Calculated properties

- Na₂Cu₂TeO₆ [C2/m, #12], temperature: 600 K: DFT-r2SCAN cubic anharmonic force as a percentage of the harmonic force at classical thermal displacements 21, percent 4-phonon contribution to τ⁻¹ of heat-carrying phonons 16, coherences' conductivity κC as a percentage of total lattice thermal conductivity 14
- V₂Si₄O₁₁ [P-1, #2], temperature: 300 K: r2SCAN+U κL ∥ a (within one 100 nm grain) 3.0 W/m-K, grain-interior phonon thermal conductivity parallel to b at 100 nm grain size 2.0 W/m-K, single-grain lattice thermal conductivity κl (c axis, 100 nm grain) 2.4 W/m-K
- C24H20BRb [I-42m]: r2SCAN and r2SCAN+rVV10 no 1.656, n (E ∥ c) 1.640
- CoSb₃ skutterudite, p-type carriers: HSE06 + spin-orbit coupling Seebeck coefficient (1e+18 cm⁻³ doping, 900 K) 300 uV/K, Seebeck coefficient (1e+19 cm⁻³ doping, 900 K) 255 uV/K, Seebeck coefficient (1e+20 cm⁻³ doping, 900 K) 168 uV/K
- lanthanum copper titanium sulfide (La₂CuTiS₅) [Cmc2₁, #36], temperature: 300 K: DFT-r2SCAN phononic part of the thermal conductivity for heat flow along the crystallographic a axis 4.2 W/m-K, κL along b 2.0 W/m-K, lattice part of the thermal conductivity along c 2.6 W/m-K
- strontium silver ruthenium oxide (Sr₂Ag₃RuO₆) [C2/m, #12]: r2SCAN and HSE06 (remark: has imaginary modes) clamped-ion dielectric permittivity ε(∞) 5.04, refractive index 2.24, double refraction 0.221, reflectance in the transparent region below the gap 0.147, electronic polarizability volume 27.2 Å³ per formula unit, maximum polar-mode LO frequency ωLO 676 cm⁻¹
- YAgSeS [P2₁, #4]: DFT-r2SCAN vibrational free energy at 50 K 25 meV/atom, vibrational free energy at 100 K 20 meV/atom, vibrational free energy at 200 K -4 meV/atom, vibrational free energy at 298 K -40 meV/atom, vibrational free energy at 600 K -191 meV/atom, vibrational free energy at 1000 K -451 meV/atom
- MgGa2Te4 [R-3m], at 600 K: r2SCAN+rVV10 median free path of the heat carriers 14 nm, κ-weighted median phonon speed 1.7 km/s, median phonon lifetime (heat-carrying modes) 7.2 ps